Calculated properties

hybrid DFT (HSE06) run on YScIr6B in F-43m finished: calculated Eg = 0.00 eV
DFT (r2SCAN) run on ScTi2PtN in I4/mcm, (100) surface, 11.4 Å film finished: calculated Eg = 0.00 eV
hybrid DFT (HSE06) run on CaPd4P2 in P42/mnm, (0 0 1) facet, 5.5 Å slab finished: calculated Eg = 0.00 eV
r²SCAN+D3(BJ)-ATM run on HfTaGe in I4/mmm finished: calculated Eg = 0.00 eV
MS0 run on V8Au in I4/mmm finished: calculated Eg = 0.00 eV
HISS run on YInGaN3, (100) slab, ~11 Å thick, indexed on the ordered crystal's axes finished: calculated Eg = 2.95 eV
hybrid DFT (HSE06) run on Ti2RuNiSb2 in I-42d, (110) surface, 8.5 Å film finished: calculated Eg = 0.70 eV
HSE12s run on SrHSBr in P63mc, (11-20) facet, 4.7 Å slab finished: calculated Eg = 4.82 eV
DFT-PBEsol run on Ni5Si in P-62m finished: calculated Eg = 0.00 eV
HSEsol run on ScOsGe in P-62m, (10-10) surface, 12.0 Å film finished: calculated Eg = 0.00 eV
HSE06+D3 run on GaSeF in Pnnm finished: calculated Eg = 3.83 eV
hybrid DFT (HSE06) run on WRhNi6 in I4/mmm finished: calculated Eg = 0.00 eV
DFT (r2SCAN) run on NbPt2Al5 in Fmmm finished: calculated Eg = 0.00 eV
hybrid DFT (HSE06) run on Ca2Rh2SnSiN2 in P21/m finished: calculated Eg = 0.00 eV
DFT (r2SCAN) run on BaY2Ag3, (110) slab, film thickness ~8 Å, plane indexed on the ordered lattice, Eu replacing the outermost Ba atoms finished: calculated Eg = 0.00 eV
HSEsol+SOC run on Rh2In2Sn, (10-10) slab, ~8 Å thick, indexed on the ordered crystal's axes finished: calculated Eg = 0.00 eV
DFT-PBEsol run on In3AlP2As2 in Cmm2 finished: calculated Eg = 0.62 eV
DFT (r2SCAN) run on CdZnS2 in Pmc21 finished: calculated Eg = 2.01 eV
DFT (r2SCAN) run on CdNb2O6 in Amm2 finished: calculated Eg = 3.49 eV
rev-vdW-DF2 run on PdPtSb2 in P-3m1, (10-10) facet, 7.1 Å slab finished: calculated Eg = 0.00 eV
hybrid DFT (HSE06) run on Ba5Bi2O2 in C2/m finished: calculated Eg = 1.42 eV
DFT (r2SCAN) run on Nb5Ni, (010) slab, approx. thickness: 13 Å, orientation: {110} (parent cubic basis), substitution: V for outermost Nb finished: calculated Eg = 0.00 eV
DFT (r2SCAN) run on Hf2AsP in P63/mmc, (11-20) surface, 5.5 Å film finished: calculated Eg = 0.00 eV
SCAN run on SrCaCr2O8 in C2/m finished: calculated Eg = 3.03 eV
EV93 run on BaAs3 in P21/c finished: calculated Eg = 1.29 eV
hybrid DFT (HSE06) run on CuPtSb in Cmce, (110) surface, 9.8 Å film finished: calculated Eg = 0.00 eV
HISS run on Pt2ZnGe2 in P-3m1, (11-20) facet, 8.6 Å slab finished: calculated Eg = 0.00 eV
HSE12 run on Au2Cu3 in R-3m, (0001) facet, 10.7 Å slab finished: calculated Eg = 0.00 eV
optPBE-vdW run on Cs2InCrCl6 in Fm-3m (remark: not the ground state) finished: calculated Eg = 1.57 eV
hybrid DFT (HSE06) run on BaMg2Bi2 in I4/mmm, (1 0 1) facet, 13.2 Å slab finished: calculated Eg = 1.04 eV
HSEsol run on TiRhP in P-62m, (10-10) facet, 10.8 Å slab finished: calculated Eg = 0.00 eV
hybrid DFT (HSE06) run on CuGePSe in R3m, (11-20) facet, 5.8 Å slab finished: calculated Eg = 0.00 eV